| compound | space group | case | theory | remark | ΔEf [eV] |
|---|---|---|---|---|---|
| half-Heusler TmNiSb | - | neutral Sb-on-Ni antisite defect (Sb(Ni)), 24-atom supercell, referenced to the pure elements | SevenNet-l3i5 (machine-learned potential) | - | 3.06 |
| Ba3LaTi4O12 | P4/mmm | neutral missing Ba atom (v(Ba)) (site 1 of 3), 40-atom supercell, referenced to the pure elements | GGA-PBEsol | - | 3.96 |
| GaAl4P4As | Cm | neutral Ga self-interstitial (Ga(i)), 30-atom supercell, referenced to the pure elements | SevenNet-0 (machine-learned potential) | - | 1.88 |
| Zr4NbCN4 | R-3m | neutral Nb-on-Zr antisite defect (Nb(Zr)) (next to 6 N), 30-atom supercell, referenced to the pure elements | MACE-MPA-0 (machine-learned potential) | - | 1.44 |
| ordered In0.5Al0.5P | Pmm2 | neutral Cu interstitial defect (Cu(i)), 24-atom supercell, referenced to the pure elements | r²SCAN | doubtful: it includes the strain energy of another functional's geometry | 1.97 |
| MnSn4Te5 | I4 | neutral Te vacancy (next to 1 Mn and 5 Sn), 30-atom cell, from the pure elements | GGA-PBEsol | not the ground state | 1.60 |
| Ba3Sr5Ti8O24 | P4/mmm | neutral Ti-on-Sr antisite (site 2 of 4), 40-atom cell, from the pure elements | MACE-MPA-0 (machine-learned potential) | doubtful: the cell's symmetry or starting geometry may have kept it from a lower structure | 4.26 |
| SiSn | P2/m | neutral Sn interstitial, 24-atom cell, Sn-rich | GGA-PBEsol | - | 1.51 |
| BaSrMgTaO6 | F-43m | neutral missing O atom (v(O)), 40-atom supercell, referenced to the pure elements | r²SCAN+D3(BJ)-ATM | - | -0.15 |
| TaSe2H | R3m | neutral missing Ta atom (v(Ta)), 28-atom supercell, referenced to the pure elements | rev-vdW-DF2 | doubtful | 7.25 |
| Mg2Sc6N | Fm-3m | neutral Mg-on-Sc antisite, 36-atom cell, from the pure elements | HSE | doubtful: it includes the strain energy of another functional's geometry | 0.53 |
| Be12W | I4/mmm | neutral W vacancy, 52-atom cell, Be-rich | r²SCAN | - | 1.74 |
| In9GaSn2 | P4/mmm | neutral In-on-Sn antisite, 24-atom cell, from the pure elements | HSE | doubtful: it includes the strain energy of another functional's geometry | -0.15 |
| Zr2O | P-31m | neutral missing Zr atom (v(Zr)), zirconium-rich, 27 atoms/cell | r²SCAN | - | 3.21 |
| Mg3Cd3S4Te2 | Pm | neutral missing S atom (v(S)) (next to 3 Cd and 1 Mg), 24-atom supercell, referenced to the pure elements | optB88-vdW | doubtful: it includes the strain energy of another functional's geometry | 3.25 |
| Ca4PtBiO | I4mm | neutral Ca-on-Bi antisite defect (Ca(Bi)), 35-atom supercell, referenced to the pure elements | GGA-PBEsol | - | 3.92 |
| Fe6CoGe | P4/mmm | neutral Fe-on-Ge antisite defect (Fe(Ge)), 32-atom supercell, referenced to the pure elements | GGA-PBEsol | - | 0.36 |
| BeB2C2 | Pmmn | neutral Li interstitial, 40-atom cell, from the pure elements | PET-OMat-S (machine-learned potential) | - | -0.36 |
| SrB2NbO6 | R-3 | neutral missing O atom (v(O)), 30-atom supercell, referenced to the pure elements | SevenNet-0 (machine-learned potential) | - | 5.41 |
| PdAu3 | Pmm2 | neutral missing Au atom (v(Au)) (site 3 of 3), palladium-rich, 32 atoms/cell | optPBE-vdW | doubtful: it includes the strain energy of another functional's geometry | 0.54 |
| Cu5Zn6 | Immm | neutral Zn-on-Cu antisite defect (Zn(Cu)) (site 2 of 3), copper-rich, 33 atoms/cell | GGA-PBEsol | - | 0.35 |
| In4Ga3Sb7 | Cm | neutral Sb-on-Ga antisite defect (Sb(Ga)) (site 1 of 3), 42-atom supercell, referenced to the pure elements | r²SCAN+rVV10 | doubtful: it includes the strain energy of another functional's geometry | 1.37 |
| Cd5Zn3Se2Te6 | R3m | neutral Zn vacancy (next to 3 Se and 1 Te), 48-atom cell, from the pure elements | PET-OMat-S (machine-learned potential) | - | 1.86 |
| CsAsH | C2/m | neutral missing H atom (v(H)), 54-atom supercell, referenced to the pure elements | HSE | doubtful: it includes the strain energy of another functional's geometry | 0.54 |